Simulation summary

Crystal, Method, Remark, E_seg relative to the most stable bulk Cu site (negative = bound) [eV]
S GB diffusion in fcc Cu (along the Σ7 (321)[-111] symmetric tilt GB), PBEsol, the same calculation in r2SCAN missed its lab check, -1.02